Formula	Space group	System	Theory	Result	measured
ordered MgSe<sub>0.2</sub>S<sub>0.8</sub>	R-3m, #166	temperature: 300	hybrid DFT (HSE06)	BTE-predicted c-direction phonon thermal conductivity κ<sub>ph</sub> at room temperature in HSE06 4.61 W/(m K); HSE06 isotope effect P = κ<sub>pure</sub>/κ<sub>nat</sub> − 1 on the lattice thermal conductivity at room temperature 2.46 %	-
ilmenite-type NaNbO<sub>3</sub>	-	temperature: 300	hybrid DFT (HSE06)	BTE-predicted c-direction phonon thermal conductivity κ<sub>ph</sub> at room temperature in HSE06 2.57 W/(m K)	-
BaLa<sub>2</sub>ZnO<sub>5</sub>	I4/mcm, #140	temperature: 300	hybrid DFT (HSE06)	BTE-predicted c-direction phonon thermal conductivity κ<sub>ph</sub> at room temperature in HSE06 2.28 W/(m K)	-
YNbN<sub>2</sub>	P6<sub>3</sub>/mmc, #194	temperature: 300	hybrid DFT (HSE06)	BTE-predicted c-direction phonon thermal conductivity κ<sub>ph</sub> at room temperature in HSE06 64.27 W/(m K)	-
Mg<sub>3</sub>SeS<sub>2</sub>	P-3m1, #164	temperature: 300, grain: 20	hybrid DFT (HSE06)	BTE-predicted c-direction phonon thermal conductivity κ<sub>ph</sub> at room temperature in HSE06 4.69 W/(m K)	-
rock-salt MgSe	-	temperature: 300	hybrid DFT (HSE06)	BTE-predicted c-direction phonon thermal conductivity κ<sub>ph</sub> at room temperature in HSE06 9.49 W/(m K)	-
Zn<sub>2</sub>SiO<sub>4</sub>	I-42d, #122	temperature: 300	hybrid DFT (HSE06)	BTE-predicted c-direction phonon thermal conductivity κ<sub>ph</sub> at room temperature in HSE06 12.85 W/(m K)	-
sulvanite-type Cu<sub>3</sub>TaSe<sub>4</sub>	-	temperature: 300	hybrid DFT (HSE06)	BTE-predicted c-direction phonon thermal conductivity κ<sub>ph</sub> at room temperature in HSE06 5.28 W/(m K)	-
Sr<sub>5</sub>Ag<sub>2</sub>O<sub>8</sub>	I4/mmm, #139	temperature: 300	hybrid DFT (HSE06)	BTE-predicted c-direction phonon thermal conductivity κ<sub>ph</sub> at room temperature in HSE06 4.52 W/(m K)	-
RbInO<sub>2</sub>	R-3m, #166	temperature: 300	hybrid DFT (HSE06)	BTE-predicted c-direction phonon thermal conductivity κ<sub>ph</sub> at room temperature in HSE06 5.35 W/(m K)	-
La<sub>2</sub>MgGeO<sub>6</sub>	P2<sub>1</sub>/c, #14	temperature: 300	hybrid DFT (HSE06)	BTE-predicted c-direction phonon thermal conductivity κ<sub>ph</sub> at room temperature in HSE06 3.76 W/(m K)	-
Li2PtO2	Immm	temperature: 300	hybrid DFT (HSE06)	BTE-predicted c-direction phonon thermal conductivity κ<sub>ph</sub> at room temperature in HSE06 9.69 W/(m K)	-
InP	-	temperature: 300	hybrid DFT (HSE06)	BTE-predicted c-direction phonon thermal conductivity κ<sub>ph</sub> at room temperature in HSE06 81.64 W/(m K)	thermal conductivity = 70 W/(m K) (zincblende, 298 K)
chalcopyrite AgAlS<sub>2</sub>	-	temperature: 300	hybrid DFT (HSE06)	BTE-predicted c-direction phonon thermal conductivity κ<sub>ph</sub> at room temperature in HSE06 1.34 W/(m K)	-
ordered Mg<sub>0.25</sub>Hg<sub>0.5</sub>Cd<sub>0.25</sub>Te	I-42m, #121	temperature: 300	hybrid DFT (HSE06)	BTE-predicted c-direction phonon thermal conductivity κ<sub>ph</sub> at room temperature in HSE06 1.06 W/(m K)	-
CdInSbTe	R3m, #160	temperature: 300	hybrid DFT (HSE06)	BTE-predicted c-direction phonon thermal conductivity κ<sub>ph</sub> at room temperature in HSE06 6.24 W/(m K)	-
CuSbS<sub>3</sub>	R-3, #148	temperature: 300	HSE06+D3	BTE-predicted c-direction phonon thermal conductivity κ<sub>ph</sub> at room temperature in HSE06 2.40 W/(m K)	-
Al<sub>2</sub>Si<sub>2</sub>O<sub>7</sub>	C2/c, #15	temperature: 300	hybrid DFT (HSE06)	BTE-predicted c-direction phonon thermal conductivity κ<sub>ph</sub> at room temperature in HSE06 23.09 W/(m K)	-
ordered Mg<sub>0.25</sub>Hg<sub>0.75</sub>S	P-43m, #215	temperature: 300	hybrid DFT (HSE06)	BTE-predicted c-direction phonon thermal conductivity κ<sub>ph</sub> at room temperature in HSE06 1.25 W/(m K)	-
Ag<sub>2</sub>HgGeTe<sub>4</sub>	I-4, #82	temperature: 300	hybrid DFT (HSE06)	BTE-predicted c-direction phonon thermal conductivity κ<sub>ph</sub> at room temperature in HSE06 0.76 W/(m K)	-
Ruddlesden–Popper Sr<sub>3</sub>Sn<sub>2</sub>O<sub>7</sub>	Cmc2<sub>1</sub>, #36	temperature: 300	hybrid DFT (HSE06)	BTE-predicted c-direction phonon thermal conductivity κ<sub>ph</sub> at room temperature in HSE06 2.96 W/(m K)	-
Mg4Te3Se	Pmm2	temperature: 300	hybrid DFT (HSE06)	BTE-predicted c-direction phonon thermal conductivity κ<sub>ph</sub> at room temperature in HSE06 10.46 W/(m K)	-
zircon-type ScVO4	I41/amd	temperature: 300	hybrid DFT (HSE06)	BTE-predicted c-direction phonon thermal conductivity κ<sub>ph</sub> at room temperature in HSE06 3.30 W/(m K)	-
GeTeS	P2<sub>1</sub>/c, #14	temperature: 300	HSE06+D3	BTE-predicted c-direction phonon thermal conductivity κ<sub>ph</sub> at room temperature in HSE06 1.86 W/(m K)	-
AlVO<sub>4</sub>	P-1, #2	temperature: 300	hybrid DFT (HSE06)	BTE-predicted c-direction phonon thermal conductivity κ<sub>ph</sub> at room temperature in HSE06 7.40 W/(m K)	-
Ag2MgSiTe4	I-42m	temperature: 300	hybrid DFT (HSE06)	BTE-predicted c-direction phonon thermal conductivity κ<sub>ph</sub> at room temperature in HSE06 1.18 W/(m K)	-
Tb<sub>3</sub>AlS<sub>6</sub>	Cmc2<sub>1</sub>, #36	temperature: 300	hybrid DFT (HSE06)	BTE-predicted c-direction phonon thermal conductivity κ<sub>ph</sub> at room temperature in HSE06 3.53 W/(m K)	-
Mg<sub>2</sub>InPN<sub>4</sub>	Pmn2<sub>1</sub>, #31	temperature: 300	hybrid DFT (HSE06)	BTE-predicted c-direction phonon thermal conductivity κ<sub>ph</sub> at room temperature in HSE06 32.69 W/(m K)	-
CdGaSbTe	R3m, #160	temperature: 300	hybrid DFT (HSE06)	BTE-predicted c-direction phonon thermal conductivity κ<sub>ph</sub> at room temperature in HSE06 6.92 W/(m K)	-
LiAsO<sub>3</sub>	C2/c, #15	temperature: 300	hybrid DFT (HSE06)	BTE-predicted c-direction phonon thermal conductivity κ<sub>ph</sub> at room temperature in HSE06 6.32 W/(m K)	-
Ag2ZnSiO4	Pc	temperature: 300	hybrid DFT (HSE06)	BTE-predicted c-direction phonon thermal conductivity κ<sub>ph</sub> at room temperature in HSE06 1.09 W/(m K)	-
BaGeTeO6	P312	temperature: 300	hybrid DFT (HSE06)	BTE-predicted c-direction phonon thermal conductivity κ<sub>ph</sub> at room temperature in HSE06 4.26 W/(m K)	-